| Formula | Symmetry | Functional | Result |
|---|---|---|---|
| NbFe6P4 | No. 187 | r²SCAN | d ln M/d ln V 2.50; bulk modulus under hydrostatic loading 160 GPa |
| ErMo(CN)8·4H2O | No. 129 | r²SCAN+rVV10 | principal EFG component V_zz at the Mo site 1.03 ×10²¹ V/m²; Mo quadrupolar asymmetry parameter η_Q 0.00; Mo NQCC (absolute value) 0.547 MHz; Mo NQR frequency ν_NQR (highest line) 0.164 MHz; principal EFG component V_zz at the O site -13.9 ×10²¹ V/m²; O quadrupolar asymmetry parameter η_Q 0.70 |
| CaPd4ZnSb2 | No. 166 | r²SCAN | ρλ product along the least favorable axis 46.0 ×10⁻¹⁶ Ω m² |
| Mn3Rh4Al | No. 47 | r²SCAN | DOS at the Fermi level 0.47 per eV per atom |
| BaThBr6 | No. 51 | r²SCAN+rVV10 shifted to the HSE06 gap | refractive index along the a axis at 589 nm 2.08; index of refraction along b at a wavelength of 589 nm 2.12; RI at 589 nm (along c) 2.06 |
| CrRuP | No. 62 | r²SCAN | electron effective mass m_n* (density of states) 2.4 mₑ; N_c at 300 K 9.4e+19 cm^-3; separation between the lowest conduction band and the next one of the same spin 0.29 eV; effective mass of holes 0.91 mₑ; hole DOS effective mass 1.0 mₑ; valence-band effective DOS at 300 K 2.7e+19 cm^-3 |
| Na3Y(BO3)2 | No. 14 | r²SCAN | elastic constant C11 87.0 GPa; elastic constant C12 31.6 GPa; elastic constant C13 40.5 GPa; elastic constant C22 140 GPa; elastic constant C23 37.3 GPa; elastic constant C33 128 GPa |
| Rb2CdP2S6 | No. 14 | r²SCAN+rVV10 | number of 4p electrons per rubidium atom in filled states 6.0; mean energy of the filled rubidium 4p states measured from the valence band edge -9.96 eV; number of 4d electrons per cadmium atom in filled states 10; mean energy of the filled cadmium 4d states measured from the valence band edge -7.59 eV; number of 3p electrons per phosphorus atom in filled states 2.9; number of 3p electrons per sulfur atom in filled states 4.8 |
| BaMnV2O8 | P-3 | r²SCAN+U shifted to the HSE06 gap | direct absorption onset at α = 1 μm⁻¹ 3.77 eV; calculated absorption onset energy minus bandgap 0.09 eV; direct absorption onset at α = 10 μm⁻¹ 3.87 eV; linear absorption coefficient (direct transitions, 589 nm) 0.00 per μm; ideal solar conversion efficiency of a 0.5 micron thick PV cell without phonon-assisted absorption 0.3 % |
| Mn3Cr9S16 | No. 160 | r²SCAN | Cr–S nearest-neighbor distance 2.33 angstrom; Mn–S nearest-neighbor distance 2.36 angstrom |
| RbK2VSe4 | No. 121 | r²SCAN+rVV10 | convex hull distance ΔE_hull 54 meV/atom; E_coh 3.51 eV atom⁻¹; density 3.51 g cm⁻³ |
| CrPdPt3 | No. 12 | r²SCAN | Cr 3d partial density of states at the Fermi level per eV per Cr atom 0.90; Pd 4d partial density of states at the Fermi level per eV per Pd atom 0.77; Pt 5d partial density of states at the Fermi level per eV per Pt atom 0.81 |
| LaScMg6 | No. 123 | r²SCAN | La 5d partial density of states at the Fermi level per eV per La atom 2.18; La 4f partial density of states at the Fermi level per eV per La atom 0.11; Sc 3d partial density of states at the Fermi level per eV per Sc atom 2.33 |
| Tl2IrI2Br4 | No. 12 | r²SCAN+rVV10 | hole DOS effective mass 2.8 mₑ; valence-band effective DOS at 300 K 1.2e+20 cm^-3; splitting between the top valence band and the next same-spin band 0.00 eV |
| Y8Ge5Sb | No. 82 | r²SCAN | principal EFG component V_zz at the Sb site 8.68 ×10²¹ V/m²; Sb quadrupolar asymmetry parameter η_Q 0.00; Sb NQCC (absolute value) 114 MHz; Sb NQR frequency ν_NQR (highest line) 34.2 MHz |
| S5I2O18 | C2/c | HSE06 | calculated electronic band gap 4.4 eV |
| Hf5S8 | No. 166 | r²SCAN | imaginary part of the interband dielectric function at 0.5 eV 10; imaginary part of the interband dielectric function at 0.75 eV 5.3; imaginary part of the interband dielectric function at 1 eV 13; imaginary part of the interband dielectric function at 1.25 eV 13; imaginary part of the interband dielectric function at 1.5 eV 9.0; imaginary part of the interband dielectric function at 2 eV 3.1 |
| Nb2S3 | No. 12 | r²SCAN | bulk elastic modulus 93 GPa |
| Zn2InRuO6 | No. 15 | r²SCAN | In NQCC (absolute value) 160 MHz; In NQR frequency ν_NQR (highest line) 26.5 MHz; principal EFG component V_zz at the Ru site -6.16 ×10²¹ V/m²; Ru quadrupolar asymmetry parameter η_Q 0.26; Ru NQCC (absolute value) 68.5 MHz; Ru NQR frequency ν_NQR (highest line) 20.3 MHz |
| Zr5Zn3 | No. 140 | r²SCAN | mean atomic volume 20 A^3/atom |
| C12H6F4 | No. 2 | r²SCAN+rVV10 shifted to the HSE06 gap | calculated absorption onset energy minus bandgap 0.02 eV; direct absorption onset at α = 10 μm⁻¹ 3.57 eV; linear absorption coefficient (direct transitions, 589 nm) 0.00 per μm; ideal solar conversion efficiency of a 0.5 micron thick PV cell without phonon-assisted absorption 1.0 % |
| WOF3 | No. 19 | r²SCAN+U | elastic constant C44 36.0 GPa; elastic constant C55 40.3 GPa; elastic constant C66 24.3 GPa |
| FrYbTe2 | No. 166 | r²SCAN+rVV10 | mean atomic volume 40 A^3/atom |
| Y2AuAl3 | No. 8 | r²SCAN | number of 4d electrons per yttrium atom in filled states 2.1; band center ε_4d − E_F of occupied Y states -2.16 eV; number of 5d electrons per gold atom in filled states 9.5; band center ε_5d − E_F of occupied Au states -5.37 eV; number of 3p electrons per aluminum atom in filled states 2.4; band center ε_3p − E_F of occupied Al states -2.73 eV |